WMoO4 (space group #119), under 5 GPa pressure by DFT (PBEsol) => mean density of states in a window of roughly ±0.2 eV centred on E_F 0.298 states/eV per atom